Formula	Symmetry	Case	Theory	WF [eV]
(100) SrCuZn$_{3}$ surface	#63	9.0 Å thick film	r2SCAN+D3(BJ)	3.56